Calculated properties

Q: What does r2SCAN+rVV10 give for C16H28Cl2N4PdS2 (P-1)?
A: The V_zz(S) is -25.6 ×10²¹ V/m², the η_Q(S) is 0.64, the magnitude of the S quadrupole coupling constant is 43.0 MHz, the highest NQR transition frequency for S is 22.9 MHz, the V_zz(Cl) is 18.1 ×10²¹ V/m² and the η_Q(Cl) is 0.17.

Task: estimate the r²SCAN result for Sc6PdP2S3 (#12).
Answer: V_zz(P) -0.27 ×10²¹ V/m² and η_Q(P) 0.95